With r2SCAN+rVV10, we obtain for BiScIrO$_{6}$ (space group P2$_{1}$2$_{1}$2$_{1}$, No. 19) a volumetric mass density of 8.15 g/cc, a decomposition energy ΔE$_{d}$ (compound minus competing phases) of 63 meV/atom, an atomization energy per atom of 5.26 eV per atom and a density of states at the Fermi level of 0.07 per eV per atom.

Calculations on LiSrP (space group P6$_{3}$/mmc, No. 194) with r²SCAN yield a volumetric mass density of 3.13 g/cc, a decomposition energy ΔE$_{d}$ (compound minus competing phases) of -69 meV/atom and an atomization energy per atom of 3.41 eV per atom.

Calculations on LaNi$_{2}$NO$_{5}$ (space group C2/m, No. 12) with r2SCAN+U yield a volumetric mass density of 5.21 g/cc, a decomposition energy ΔE$_{d}$ (compound minus competing phases) of 81 meV/atom and a density of states at the Fermi level of 0.34 per eV per atom.

With r²SCAN, we obtain for Au$_{2}$TiSi (space group Pmmm, No. 47) a volumetric mass density of 11.93 g/cc, a decomposition energy ΔE$_{d}$ (compound minus competing phases) of 68 meV/atom, an atomization energy per atom of 4.38 eV per atom and a density of states at the Fermi level of 0.51 per eV per atom.

With r²SCAN, we obtain for Mn$_{3}$Be (space group I4/mmm, No. 139) a volumetric mass density of 6.01 g/cc, a decomposition energy ΔE$_{d}$ (compound minus competing phases) of 99 meV/atom, an atomization energy per atom of 3.36 eV per atom and a density of states at the Fermi level of 0.71 per eV per atom.

With r²SCAN, we obtain for La2NbO5 (space group I4/m) a volumetric mass density of 5.99 g/cc and an atomization energy per atom of 6.94 eV per atom.

Calculations on NiBeSi (space group Pnma) with r²SCAN yield a volumetric mass density of 5.19 g/cc, a decomposition energy ΔE$_{d}$ (compound minus competing phases) of 96 meV/atom, an atomization energy per atom of 4.68 eV per atom and a density of states at the Fermi level of 0.14 per eV per atom.

With r²SCAN, we obtain for HfWO$_{4}$ (space group P2$_{1}$/c, No. 14) a volumetric mass density of 10.07 g/cc and an atomization energy per atom of 7.12 eV per atom.

Calculations on V$_{12}$Cu$_{6}$Si$_{11}$ (space group C2/c, No. 15) (treated as non-magnetic) with r²SCAN yield a volumetric mass density of 5.93 g/cc, an atomization energy per atom of 4.93 eV per atom and a density of states at the Fermi level of 0.617 per eV per atom.

Calculations on Ti$_{2}$P (space group Pnnm, No. 58) with r²SCAN yield a volumetric mass density of 4.62 g/cc, a decomposition energy ΔE$_{d}$ (compound minus competing phases) of 37 meV/atom, an atomization energy per atom of 5.38 eV per atom and a density of states at the Fermi level of 0.61 per eV per atom. Experiment gives Ti2P (phase not stated) a density of 4.67 g/cm³ (X-ray).

With r2SCAN+rVV10, we obtain for PtWCl$_{6}$ (space group P$\bar{1}$, No. 2) a volumetric mass density of 5.14 g/cc, a decomposition energy ΔE$_{d}$ (compound minus competing phases) of 86 meV/atom and an atomization energy per atom of 3.69 eV per atom.

With r²SCAN, we obtain for TiMoN$_{3}$ (space group C2/m, No. 12) a volumetric mass density of 6.06 g/cc and an atomization energy per atom of 5.98 eV per atom.

Calculations on Ba$_{5}$C$_{2}$F$_{2}$ (space group C2/m, No. 12) with r²SCAN yield a volumetric mass density of 3.82 g/cc, an atomization energy per atom of 4.44 eV per atom and a density of states at the Fermi level of 0.41 per eV per atom.

With r2SCAN+rVV10, we obtain for Ag$_{18}$Au$_{4}$Cd$_{16}$Zn$_{11}$S$_{10}$ (space group P$\bar{4}$m2, No. 115) a volumetric mass density of 8.36 g/cc, a decomposition energy ΔE$_{d}$ (compound minus competing phases) of 54 meV/atom, an atomization energy per atom of 2.77 eV per atom and a density of states at the Fermi level of 0.16 per eV per atom.

With r²SCAN, we obtain for K4PbO4 (space group P-1) a volumetric mass density of 3.79 g/cc, a decomposition energy ΔE$_{d}$ (compound minus competing phases) of -62 meV/atom and an atomization energy per atom of 3.36 eV per atom.

With r2SCAN+rVV10, we obtain for CsTlCrGeBr6 (space group F-43m) a volumetric mass density of 5.12 g/cc, an atomization energy per atom of 3.05 eV per atom and a density of states at the Fermi level of 0.192 per eV per atom.

Calculations on NiHfSe4 (space group P2) with r2SCAN+rVV10 yield a volumetric mass density of 7.08 g/cc, a decomposition energy ΔE$_{d}$ (compound minus competing phases) of 56 meV/atom and an atomization energy per atom of 4.62 eV per atom.

Calculations on ScCrO$_{2}$ (space group P2/c, No. 13) with r²SCAN yield a volumetric mass density of 4.07 g/cc, a decomposition energy ΔE$_{d}$ (compound minus competing phases) of 189 meV/atom and an atomization energy per atom of 6.03 eV per atom.

Calculations on W9C (space group C2/m) with r²SCAN yield a volumetric mass density of 18.68 g/cc, a decomposition energy ΔE$_{d}$ (compound minus competing phases) of 65 meV/atom, an atomization energy per atom of 7.90 eV per atom and a density of states at the Fermi level of 0.36 per eV per atom.

With r²SCAN, we obtain for WNiRu (space group Pmn2$_{1}$, No. 31) a volumetric mass density of 14.34 g/cc, a decomposition energy ΔE$_{d}$ (compound minus competing phases) of 26 meV/atom, an atomization energy per atom of 6.33 eV per atom and a density of states at the Fermi level of 0.46 per eV per atom.

Calculations on HgMoS$_{2}$ (space group R3m, No. 160) with r2SCAN+rVV10 yield a volumetric mass density of 7.45 g/cc, a decomposition energy ΔE$_{d}$ (compound minus competing phases) of 23 meV/atom and an atomization energy per atom of 3.95 eV per atom.

With r²SCAN, we obtain for MoAl$_{4}$C$_{3}$ (space group P$\bar{1}$, No. 2) a volumetric mass density of 3.55 g/cc, a decomposition energy ΔE$_{d}$ (compound minus competing phases) of 150 meV/atom, an atomization energy per atom of 5.44 eV per atom and a density of states at the Fermi level of 0.22 per eV per atom.

Calculations on ordered NiSb$_{0.25}$As$_{0.75}$ (space group P2$_{1}$/m, No. 11) with r²SCAN yield a volumetric mass density of 8.10 g/cc, a decomposition energy ΔE$_{d}$ (compound minus competing phases) of 34 meV/atom, an atomization energy per atom of 3.98 eV per atom and a density of states at the Fermi level of 0.49 per eV per atom.

Calculations on MnRuCuAl$_{2}$ (space group I4mm, No. 107) with r²SCAN yield a volumetric mass density of 6.73 g/cc, a decomposition energy ΔE$_{d}$ (compound minus competing phases) of 61 meV/atom, an atomization energy per atom of 4.56 eV per atom and a density of states at the Fermi level of 0.46 per eV per atom.

With r²SCAN, we obtain for V$_{4}$MoS$_{4}$ (space group I4/m, No. 87) a volumetric mass density of 5.27 g/cc, an atomization energy per atom of 4.96 eV per atom and a density of states at the Fermi level of 0.378 per eV per atom.

With r2SCAN+rVV10, we obtain for AlTaWO$_{7}$ (space group Cc, No. 9) a volumetric mass density of 7.92 g/cc, a decomposition energy ΔE$_{d}$ (compound minus competing phases) of 53 meV/atom and an atomization energy per atom of 6.88 eV per atom.

With r2SCAN+rVV10, we obtain for PtSi$_{2}$P$_{4}$ (space group P$\bar{3}$, No. 147) a volumetric mass density of 4.74 g/cc, a decomposition energy ΔE$_{d}$ (compound minus competing phases) of 43 meV/atom and an atomization energy per atom of 4.67 eV per atom.

Calculations on CaCSbF (space group Pm, No. 6) with r²SCAN yield a volumetric mass density of 4.26 g/cc, a decomposition energy ΔE$_{d}$ (compound minus competing phases) of 77 meV/atom, an atomization energy per atom of 5.07 eV per atom and a density of states at the Fermi level of 0.12 per eV per atom.

With r2SCAN+rVV10, we obtain for Tl$_{2}$MgSnTe$_{4}$ (space group P4/nbm, No. 125) a volumetric mass density of 6.75 g/cc, a decomposition energy ΔE$_{d}$ (compound minus competing phases) of 10 meV/atom and an atomization energy per atom of 2.97 eV per atom.

Calculations on Ni$_{2}$SiO$_{5}$ (space group C2/m, No. 12) with r2SCAN+U yield a volumetric mass density of 4.42 g/cc and a decomposition energy ΔE$_{d}$ (compound minus competing phases) of 67 meV/atom.

Calculations on WCu$_{3}$ (space group P$\bar{1}$, No. 2) with r²SCAN yield a volumetric mass density of 12.16 g/cc, a decomposition energy ΔE$_{d}$ (compound minus competing phases) of 53 meV/atom, an atomization energy per atom of 4.86 eV per atom and a density of states at the Fermi level of 0.33 per eV per atom.

Calculations on YMgFe$_{2}$ (space group R3m, No. 160) with r²SCAN yield a volumetric mass density of 4.84 g/cc, a decomposition energy ΔE$_{d}$ (compound minus competing phases) of 241 meV/atom, an atomization energy per atom of 3.61 eV per atom and a density of states at the Fermi level of 0.48 per eV per atom.